Simulation summary

crystal & system & method & remark & binding energy E$_{b}$ of the hafnium 4f7/2 level with respect to the vacuum level of the surface without adsorbates (calibrated to one measured line) [eV] \\
\hline
hydroxylated m-HfO$_{2}$($\bar{1}$11) with terminal and bridging OH coverages of 2.3 and 2.3 nm⁻² & surface Hf atom (bonded to 6 O, and to N of the adsorbate; 1.9 Å below the adsorbate-free surface's top heavy atom) beside the adsorbed product of the step OH* + aniline → NHPh* + H2O, adsorbed at a surface density of 0.76 × 10¹⁴ per cm² & PBEsol ΔSCF on r2SCAN+rVV10 geometries & its lab check passed, but had no case like this; its calibration, in a metal, may not carry over; the product may have lower forms; less sure for a transition metal in a compound & 20.67 \\